Compound & Case & Method & Remark & Result \\
\hline
Si(100)-(2×1), with one H on each dimer atom, then modified (H replaced by Br: 1.7 per nm²) & recoil ejection of SiBr from the surface, kick along the outward normal to the group SiBr as a whole, which has 3 Si-Si bonds to the surface and whose Si lies 2.08 Å below the highest atom, 1.18 nm² cell at 0 K & r²SCAN molecular dynamics & this method missed its lab check on differences between elements' cohesive energies; a weaker kick already tears the group apart; the threshold for a recoil of one of its atoms alone could be quite different & threshold recoil energy (at which the Si leaves as Si) 18.5 eV \\
S-for-O substituted monoclinic HfO$_2$(-111) at 5.3 atoms/nm², from an initially bare slab & recoil ejection of HfS3 from the surface, outward normal recoil on the HfS$_3$ moiety as a whole, bridging ligands shared with neighbours included, surface coordination 3 Hf-O/5 S-Hf, Hf 1.44 Å down from the highest atom, 1.31 nm² surface cell, 0 K & r²SCAN molecular dynamics & not checked against measurements; may be off, as the trajectory didn't conserve energy well; the threshold for a recoil of one of its atoms alone could be quite different & threshold recoil energy (at which the Hf leaves as HfS2) 16.8 eV \\